Formula; System; Method; Remark; Shortest F(adsorbate)-Ti(surface) bond length [Å]
F2 adsorbed on a bare TiSi2 (C54) (001) slab; coverage 0.64 per nm², reacted: split into 2 × F (on Ti), 1 F-F bond opened; optB88-vdW; "the thin slab distorts; the surface is metastable, as it has a lower form"; 1.81